Calculated properties

Crystal  System  Method  Result
H/InN(0001), with the reaction site excluded from the H coverage  reaction NH3(g) + C2H5* → NH2* + C2H6(g) (exchange with a surface group; the molecule's H atom bonds to the surface group's C atom, and the rest of the molecule stays on the surface) at a surface In atom, three-quarters of the surface atoms H-terminated, an adjacent In among them, A = 1.30 nm² per cell  r2SCAN+rVV10  d(H–C) at the TS (bond formed) 1.36 Å; transition-state interatomic distance of the N–H bond broken in the reaction 1.44 Å; transition-state interatomic distance of the In–C bond broken in the reaction 2.43 Å; lower bound on the imaginary vibrational wavenumber of the transition state 1273 1/cm
otherwise H-covered diamond(110)  reaction CH3* → CH2* + H* (decomposition of an adsorbed fragment; the group's H moves to a surface C atom that is bonded to its site) at two bonded surface atoms (C-CH3 and bare C), 1.07 nm² supercell  r2SCAN+rVV10  TS bond length of the new H-C bond 1.41 Å; saddle-point distance R(C···H) of the bond broken in the reaction 1.46 Å; lower bound for the imaginary frequency ν‡ at the saddle point 2125 1/cm